r2SCAN+rVV10 gives the reaction AsH2C(CH3)3(g) → AsHC(CH3)3* + H* (dissociative adsorption) at two neighbouring rebonded atoms at a step's foot (bare Si and bare Si) on clean Si(001)-2×1 with rebonded SB steps (4.73 nm² cell) (remark: a structure isn't fully relaxed; the steps were kept buckled, though a level form with spins is lower in some methods) a zero-point energy correction to the reaction energy from the separated reactants to the product of 0.03 eV.
r2SCAN+rVV10 gives the etch step (*Si)2GeF2 + F(g) → (*Si)GeF3 + *Si• (F• breaking the Ge-Si back bond, from the Ge side; once the site has reacted with 1 F2) on Si0.5Ge0.5(100)-(2×1) surface, each dimer atom capped by one F (initial Ge site coordination: 2 F at 1.72/1.77 Å + 2 Si at 2.39/2.40 Å, A_cell = 1.22 nm²) (remark: one random arrangement of the alloy; the path was followed in a higher electronic state) a zero-point energy correction to the reaction energy, from separated reactants to product of 0.05 eV.